Computed values

HSE06+D3(BJ)//r²SCAN+rVV10 run on a 6-atom Pt cluster on bare β-Si3N4(0001), lowest form found, unreacted with the surface (remark: the same calculation in r2SCAN+rVV10 missed its lab check; the surface is metastable, as it has a lower form; the flat form isn't level) finished: island binding energy per atom with respect to well-separated adatoms (> 0 if bound) = 0.03 eV, cohesive energy per atom of the adsorbed cluster, including its bonding to the surface, vs. free atoms (positive = bound) = 5.31 eV, energy cost of dividing into two surface-bound clusters with 4 and 2 atoms = -0.68 eV
ωB97M-V//ωB97X-D3(BJ) run on gas-phase dissociative ionization e⁻ + HfCp(OH)3 → Hf(OH)3⁺ + Cp + 2 e⁻ (remark: not checked against measurements) finished: thermochemical threshold Eth(0 K) = 10.56 eV
r²SCAN+rVV10 run on tBuNH2 adsorbed on α-cristobalite SiO2(101) with 4.9 single silanols per nm², adsorbed as the whole molecule, 0.61 per square nanometre finished: d_min(H···N) for O-H···N hydrogen bonds donated by the surface = 1.53 angstrom, maximum adsorption-induced C–N bond length change = 0.016 angstrom
transition-state theory on rev-vdW-DF2//r²SCAN+rVV10 run on a-Ta2O5 slab with 4.7 surface OH per nm², reaction [C5H7O2]* + HfCl4 → Cl* + [C5H7O2]HfCl3* at a full inhibitor layer of acetylacetone (enol) (bound by Hacac + OH* → C5H7O2* + H2O; 3.1 per nm²), supercell area 1.27 nm², p_gas = 10 Pa (remark: not checked against measurements; from a constrained structure, not a true saddle; in the adsorbed product the ligand only bridges to the surface; one patch of a glass that a learned potential made; the product can fall back, so it assumes a further step that takes 1 s; the slab has a lower form; the top may be a constrained point on the way into the layer; with estimated vibrations) finished: log10 of the site-normalized net reaction rate in s⁻¹ at 150 °C, with competing channels neglected = -7.0, log10 of the site-normalized net reaction rate in s⁻¹ at 250 °C, with competing channels neglected = -5.7, log10 of the site-normalized net reaction rate in s⁻¹ at 350 °C, with competing channels neglected = -6.4
r2SCAN meta-GGA run on Σ3 (111)[1-10] STGB in fcc Ag finished: shortest distance between two silver atoms = 2.90 angstrom
r²SCAN+rVV10//rev-vdW-DF2 run on *Mo(CH3)F5 + *H → *MoF5 + *CH4 on Mo(111) (remark: the same calculation in rev-vdW-DF2 missed its lab check; a much lower path may exist; further bonds break past the saddle) finished: Ea relative to separately adsorbed reactants = 1.18 eV
r2SCAN meta-GGA run on WC in P-6m2, free-standing 1.26 nm thick (10-10) film, 10 atomic layers, unlike faces with the top one C-terminated, 300 K, current along [1-210] (remark: not checked against measurements; magnetic here, unlike the bulk, perhaps spuriously; functionals differ widely on its moments; another spin state competes) finished: ballistic conductance per unit width at E − EF = -0.2 eV = 13.5 G₀/nm, ballistic conductance per unit width at E − EF = -0.1 eV = 12.3 G₀/nm, ballistic conductance per unit width at E − EF = +0.1 eV = 10.1 G₀/nm, ballistic conductance per unit width at E − EF = +0.2 eV = 8.67 G₀/nm
binary-encounter-Bethe (BEB) theory on Hartree-Fock orbitals with an ωB97M-V threshold run on gaseous Si(SiCl3)Cl, name: chloro(trichlorosilyl)silicon (remark: not checked against measurements) finished: maximum of the total ionization cross section σ_ion(E) for electron collisions = 17.8 Å², electron energy E_max at peak ionization cross section = 67 eV
HSE06 ΔSCF on r²SCAN+rVV10 geometries run on hydroxyl-covered monoclinic ZrO2(-111) with a bridging OH density of 4.5 × 10¹⁴ cm⁻², C atom (bonded to H and 2 C; one of 5 alike) of intact adsorbed aniline, surface coverage 0.75 nm⁻² (remark: not checked against measurements; a bond of the surface opens) finished: core-level C 1s binding-energy shift (relative to C bonded to H and 2 C in gaseous aniline, 1.39 and 1.40 Å from its heavy neighbours) = -0.54 eV
ωB97M-V//PBE0-D3(BJ) run on gas-phase reaction MoO2Cl2(NMe3) → MoO2Cl2 + NMe3 (remark: this method missed its lab check) finished: bond dissociation enthalpy (BDE) at 298 K = 85.2 kJ/mol, Gibbs free energy of reaction at 298 K and 1 bar = 32 kJ/mol, Gibbs free energy of reaction at 500 K and 1 bar = -4 kJ/mol, Gibbs free energy of reaction at 700 K and 1 bar = -40 kJ/mol
r²SCAN-D4//ωB97X-D3(BJ) run on the gas-phase dissociative ionization e⁻ + Si(NMe2)(OEt) → Si(OEt) + NMe2⁺ + 2 e⁻ (remark: not checked against measurements; a ground state's spin is unsure; the ion is taken intact, though it has a lower isomer) finished: thermochemical threshold Eth(0 K) = 12.33 eV
harmonic transition-state theory on r²SCAN+rVV10//rev-vdW-DF2 run on the reaction CH3CH2OH* → CH3CHOH* + H* on Ru(0001) precovered with 1.3 PhEt per nm², 1.59 nm² cell, PhEt: ethylbenzene (remark: the same calculation in rev-vdW-DF2 missed its lab check on clean surfaces' barriers; any barrier to entering the layer is left out) finished: base-10 logarithm of the reaction probability per incident gas molecule at 300 °C, if not blocked by the layer = -2.4
r2SCAN meta-GGA run on In-Ga-Zn oxide (amorphous, 2:3:1 metal atomic ratio), O atom (bonded to 3 Ga; 2.77 Å from the defect) at an O vacancy holding one H (charge +1; as H on metal; the missing O was bonded to 1 In and 2 Ga; nearest metals Ga at 1.7 Å, In at 2.0 Å, Ga at 2.8 Å, Ga at 2.9 Å and Ga at 3.3 Å) (remark: not checked against measurements; a learned potential made the glass; without the cell's charged background, about 0.2 eV higher per unit of positive charge; with the core hole its sign may differ) finished: initial-state O 1s binding energy relative to the average for oxygen in the defect-free film = 0.72 eV, initial-state O 1s core-level shift (CLS) from the same atom's binding energy in the pristine structure = -0.14 eV
optB88-vdW//rev-vdW-DF2 run on atomic O adsorbed on Ir(211) (remark: the same calculation in rev-vdW-DF2 missed its lab check) finished: energy of formation from H2O(g) and H2(g) = -0.26 eV
GGA-PBEsol run on interstitial N in a stack of orthorhombic Hf0.5Zr0.5O2 between W(001) electrodes with 6.0 more O per nm², in the outermost atomic layer of the electrode at interface 1, areal density 7.5×10¹³ cm⁻² (remark: one site in one model; not checked against measurements) finished: ΔEf at the gate-electrode Fermi level, N2 molecules as reference = -1.91 eV
ωB97M-V//ωB97X-D3(BJ) run on dissociative electron ionisation of an isolated CF2Br2 molecule giving neutral CFBr2, F⁺ and 2 outgoing electrons finished: thermochemical threshold Eth(0 K) = 22.33 eV
r²SCAN + T-matrix and Boltzmann transport run on GaInO4Zn in R3m, Zr replacing In, orientationally averaged, ordered configuration, 1×10²⁰ cm⁻³ defects in the +1 charge state, without scattering by free carriers (remark: this method missed its lab check on dopants that give free carriers; the defect's scattering is probably a little low; the change in the bonds probably reaches beyond the atoms calculated; the real, disordered material conducts heat much less well) finished: phonon heat conductivity at a temperature of 200 K = 40.2 W m⁻¹ K⁻¹, phonon heat conductivity at a temperature of 400 K = 16.6 W m⁻¹ K⁻¹, phonon heat conductivity at a temperature of 600 K = 10.5 W m⁻¹ K⁻¹
r2SCAN meta-GGA run on monoclinic Ga2O3, N replacing O, O site (3 × Ga, 1.84–1.94 Å), q = +1 (remark: such values missed their lab check) finished: initial-state O 1s core-level binding energy shift relative to the pristine crystal for an atom 1.6 Å from the defect center = 3.11 eV, mean initial-state O 1s binding energy shift of 2 atoms at 2.7 Å from the defect centre, relative to the pristine crystal = 0.30 eV, mean initial-state O 1s binding energy shift of 2 atoms at 2.8 Å from the defect centre, relative to the pristine crystal = 0.33 eV, initial-state ΔEB(O 1s) w.r.t. perfect crystal (avg. of 2 atoms at r = 3.1 Å from defect center, lower-valued of 2 site types at this r) = 0.24 eV, initial-state O 1s core-level binding energy shift relative to the pristine crystal, averaged over 2 atoms at 3.1 Å from the defect center (higher value of 2 inequivalent site types at that distance) = 0.35 eV, mean initial-state O 1s binding energy shift of 2 atoms at 4.5 Å from the defect centre, relative to the pristine crystal = 0.54 eV
HSE06 hybrid DFT run on an O vacancy near the interface of amorphous HfO2 on amorphous In3GaZn2O8, 2.0 Å into the amorphous In3GaZn2O8 from interface 2, total charge +2, reaction: H in the O vacancy + H on a nearby anion → the vacancy + H2 (remark: one path at one site in one model; not checked against measurements) finished: energy barrier from the initial state to the transition state = 1.32 eV, Ea,rev = 0.15 eV, total-energy change from initial to final state = 1.17 eV
LAK with a full core hole on r²SCAN geometries run on a-InZnO (In:Zn = 1:3), O atom (neighbours Zn at 1.95 Å (which has 4 O), Zn at 2.12 Å (4 O), In at 2.13 Å (5 O), In at 2.15 Å (5 O)), pristine, quenched model 3, 1 eV broadening, energies calibrated against the measured ZnO peak (remark: not checked against measurements; a learned potential made the glass) finished: O K-edge absorption intensity at the top of peak 1 of 3 (as a cross section) = 0.76 Mb, cross section at the 2nd of 3 maxima in the O K-edge NEXAFS = 0.90 Mb, σ_abs at the 3rd of 3 O K-edge peaks = 0.94 Mb
scalar-relativistic ωB97M-V run on pair of neutral Na and La atoms in vacuum, lowest state found, head-on (180° c.m. scattering), c.m. energies (remark: not checked against measurements) finished: distance of closest approach r0 at E = 1 eV = 2.338 angstrom, distance of closest approach r0 at E = 3 eV = 2.045 angstrom, distance of closest approach r0 at E = 10 eV = 1.702 angstrom, distance of closest approach r0 at E = 30 eV = 1.372 angstrom, distance of closest approach r0 at E = 100 eV = 1.011 angstrom, distance of closest approach r0 at E = 300 eV = 0.762 angstrom
GGA-PBEsol run on Sb substituting for Si at the coincidence interface of C54 TiSi2(001) with Ru(0001), 0.79 nm² of interface per impurity atom, 1:3 surface cell coincidence, in-plane misorientation 29.9°, Ru slab strained by 2% and 1.4%, a axis shortest and c axis longest (remark: not checked against measurements; an idealized interface, with no sites tried inside the Ru) finished: E_seg at the most stable segregation site, relative to a substitutional site in bulk TiSi2 (negative if bound) = -0.06 eV
DD-r²SCAN run on Si2N2O in Cmc21, Sn on Si's site, in its lowest form at each charge (remark: not checked against measurements) finished: V_rel (q = 0) = 11.1 Å^3, strain derivative of the formation energy in charge state 0 under tensile biaxial strain in the (001) plane = -176 meV/%, strain derivative of the defect formation energy under uniaxial tension along [100], charge state 0 = -82 meV/%
LC-ωPBE-D3(BJ)/SMD//B3LYP-D4 run on aqueous oxidation of the Si-H bond of Si(BH3⁻)(SiH3)(OH)-H (a cluster model of silicon with boron) by peracetic acid, concerted oxidation with 3 additional explicit waters, etchant concentration 1 mol L⁻¹ (remark: this method missed its lab check; the change with temperature is unreliable; B3LYP-D4 and ωB97M-V disagree, so the saddle may be misplaced) finished: log10 of the reaction rate per bond in 1/s from the Eyring equation at 80 °C with 1 M etchant = -7.2
ωB97M-V without VV10//ωB97X-D3(BJ) run on gaseous NiCp2, name: bis(cyclopentadienyl)nickel (remark: not checked against measurements) finished: electronic contribution to the mean static polarizability = 19.1 Å^3
LDA on r²SCAN+rVV10 geometries run on slab model of the monoclinic HfO2 (-111) surface (P21/c, free-standing, 5 cation layers), each surface carrying 1 added H2O per 44 Å² (remark: not checked against measurements) finished: total energy referenced to the bulk monoclinic (P21/c) crystal and isolated H2O molecules at T = 0 K = 194.1 meV per cation
rev-vdW-DF2 run on CH2NH2* → CH2* + NH2* on the Si-terminated C49-TiSi2(021) surface (a < c < b) (remark: this method missed its lab check) finished: ETS − EIS, with the adsorbed reactant as initial state = 1.51 eV
transition-state theory on r²SCAN+rVV10 run on H-free amorphous silicon oxycarbide with 9 at.% C (Si42C10O64 model), one Kr atom, at the migration bottleneck of one glass model, inside a ring with 6 Si, 1 C and 5 O members, centred 1.8 Å from the nearest atom before gas insertion, tightest contact 2.51 Å from guest Kr to host O (remark: not checked against measurements; the glass is a bond-switching model; may hold only below about 10^4 Pa; uncertain by an order of magnitude or more; a real film may be far more permeable) finished: base-10 logarithm of the gas permeability of that cell in mol/(m·s·Pa) at 25 °C in the dilute limit = -84.8
transition-state theory on rev-vdW-DF2//r²SCAN+rVV10 run on amorphous TiO2 with 4.1 OH per nm², reaction O-H* + Hf(NMe2)4 → O-Hf(NMe2)3* + HNMe2 (Hf(NMe2)4 = tetrakis(dimethylamido)hafnium) at a full inhibitor layer of butanethiol (bound by BuSH + OH* → C4H9S* + H2O; 2.7 per nm²), 1.46 nm² cell, gas at 10 Pa (remark: not checked against measurements; a lower path may exist; a surface atom is drawn up, over an unknown barrier; from a constrained structure, not a true saddle; one patch of a glass that a learned potential made; the top may be a constrained point on the way into the layer; with estimated vibrations) finished: log10 of the site-normalized net reaction rate in s⁻¹ at 150 °C, with competing channels neglected = -1.1, log10 of the site-normalized net reaction rate in s⁻¹ at 250 °C, with competing channels neglected = -2.0, log10 of the site-normalized net reaction rate in s⁻¹ at 350 °C, with competing channels neglected = -2.6
r²SCAN+rVV10 run on exposed (-101) plane of monoclinic Hf0.5Zr0.5O2 (P21/c), with water at a chemical potential of -1.0 eV from a free molecule's energy at 0 K, lowest termination found (remark: not checked against measurements) finished: water coverage = 8.6 H2O per nm²
RPBE on rescaled r²SCAN geometries run on CuAl2 in I4/mcm, free-standing 0.8 nm diameter [110] nanowire, 30 atoms per repeat, as Al20Cu10 finished: DOS at EF = 0.563 states/(eV atom)
a collision-limit estimate on ωB97M-V//PBE0-D3(BJ) run on the gas-phase reaction GaH3(AsH3) → GaH3 + AsH3 (remark: not checked against measurements) finished: log10 of an upper bound on the high-pressure rate constant in s⁻¹ at 200 °C = 12.2, log10 of an upper bound on the high-pressure rate constant in s⁻¹ at 300 °C = 12.8